Hg3SnF6 (P21/c) / r²SCAN with independent particles and HSE06's gap, at long wavelengths / long-wave birefringence by independent particles: 0.551 / long-wave refractive index by independent particles: 1.92
KSn2Br5 (I4/mcm) / r²SCAN+rVV10 with independent particles and HSE06's gap, at long wavelengths / long-wave birefringence by independent particles: 0.080 / long-wave refractive index by independent particles: 2.24